First-principles data

r2SCAN+SOC predicts that Nb2TaSrO6 (space group Amm2) (remark: doubtful: the average over energy may be far from the value at the Fermi level itself, and can even change the other way) has an electronic density of states near the Fermi level (within about 0.4 eV) of 0.279 states/eV per atom.
DFT (PBE) predicts that PdPtGe (space group Pm) has an electronic density of states near the Fermi level (within about 0.4 eV) of 0.227 states/eV per atom.
DFT (r2SCAN) gives MoWTa (space group I4mm) an electronic density of states near the Fermi level (within about 0.4 eV) of 0.398 states/eV per atom.
DFT (PBEsol) predicts that Al substituting for Co in Co (space group Fm-3m) (1 in 27) has an electronic density of states near the Fermi level (within about 0.4 eV) of 1.111 states/eV per atom, a spin polarization near the Fermi level of -59.11 %, a net spin magnetization integrated over the cell of 40.75 μ_B and a maximum site-projected spin moment of 1.637 μ_B.
DFT (PBEsol) predicts that CoFeBaAs2 (space group I-4m2) (remark: doubtful: the average over energy may be far from the value at the Fermi level itself, and can even change the other way) has an electronic density of states near the Fermi level (within about 0.4 eV) of 0.690 states/eV per atom.
rev-vdW-DF2 predicts that a neutral vacant Ti site (Va_Ti) in Ti2CN (space group R-3m) (28-atom host supercell) has an electronic density of states near the Fermi level (within about 0.4 eV) of 0.224 states/eV per atom.
DFT (PBEsol) predicts that W substituting for Zr (site 2 of 2) in HfZr2TiN4 (space group P2/m) (1 in 8) has an electronic density of states near the Fermi level (within about 0.4 eV) of 0.354 states/eV per atom.
WC predicts that SnZr4Hf3 (space group Pmm2) has an electronic density of states near the Fermi level (within about 0.4 eV) of 1.046 states/eV per atom.